Computed values

ordered ZrS₁.₅Te₀.₅ [Pmn2₁] by rev-vdW-DF2 -> longest distance from Te to its first shell of neighbours 2.968 Å
ordered Sn₀.₅Ge₀.₅Te [Pmn2₁] by rVV10 -> longest distance from Te to its first shell of neighbours 3.044 Å
BiTaTe₄ [Pmn2₁], (001)-plane biaxial strain: -0.8% by PBE+D3(BJ) -> longest distance from Te to its first shell of neighbours 3.103 Å, strain normal to the (001) plane 0.965 %
Pt3TeSe5 [Cm], +1.6% biaxial strain in the (010) plane by PBE+D3(BJ) -> longest distance from Te to its first shell of neighbours 2.670 Å, strain normal to the (010) plane -0.882 %